Q: What does PBEsol ΔSCF on r2SCAN+rVV10 geometries give for a Ti atom (bonded to 4 I, and to Si of the surface) of intact adsorbed TiI4 on bare Si(100), with buckled dimers (p(2×2)) (coverage 0.85 per nm²) (remark: its lab check passed, but had no case like this; its calibration, in a metal, may not carry over; at best metastable, as a reacted form is lower; less sure, as electrons probably drifted into a level that the hole pulls down; about the mean of a spin-split line; less sure for a transition metal in a compound)?
A: The Ti 2p3/2 binding energy (referenced to the vacuum level of the adsorbate-free surface, calibrated to one measured line) is 459.87 eV.

Task: estimate the HSE06 ΔSCF on r2SCAN+rVV10 geometries result for a surface Ti atom (bonded to 5 O, and to Cl of the adsorbate; 1.6 Å below the adsorbate-free surface's top heavy atom; one of 2 alike) beside intact adsorbed SiCl4 on hydroxylated anatase TiO2(001), with 4.7 terminal OH per nm² (coverage 0.78 per nm²) (remark: its lab check passed, but had no case like this; the real surface's full reconstruction is left out; its calibration, in a metal, may not carry over; less sure for a transition metal in a compound).
Answer: Ti 2p3/2 binding energy (referenced to the vacuum level of the adsorbate-free surface, calibrated to one measured line) 463.74 eV

Task: estimate the RPBE ΔSCF on r2SCAN+rVV10 geometries result for a surface Ti atom (bonded to 5 N, and to N of the adsorbate; 0.2 Å above the adsorbate-free surface's top heavy atom) beside the adsorbed product of the step SiMe3(NHSiMe3) → SiMe3* + NHSiMe3* on clean TiN(100) surface (coverage 0.86 per nm²) (remark: its lab check passed, but had no case like this; the program warned about the relaxation's electronic state; its calibration, in a metal, may not carry over; the product may have lower forms).
Answer: Ti 2p3/2 core-level binding energy relative to EF (calibrated against one experimental peak) 455.25 eV

Q: What does r2SCAN ΔSCF on r2SCAN+rVV10 geometries give for a surface Ti atom (bonded to 7 Si, and to N of the adsorbate; 0.1 Å below the adsorbate-free surface's top heavy atom) beside intact adsorbed NH on clean C54 TiSi₂(001) surface (coverage 0.64 per nm²) (remark: its lab check passed, but had no case like this; the thin slab distorts; the surface is metastable, as it has a lower form; its calibration, in a metal, may not carry over)?
A: The Ti 2p3/2 core-level binding energy relative to EF (calibrated against one experimental peak) is 453.74 eV.